Simulation summary

4H-carborundum [P63mc], P-F pair (P_Si–F_i), 4H polytype, charge 0, Cs symmetry, atom: the defect's P, with 4 C as neighbours; r2SCAN meta-GGA (remark: further local modes may be missing); largest eigenvalue of the on-site force-constant matrix (all other atoms held fixed) 30.3 eV/Å²; self-force constant along the middle principal axis with the rest of the lattice frozen 29.9 eV/Å²; lowest eigenvalue of the single-atom Hessian (all other atoms frozen) 26.9 eV/Å²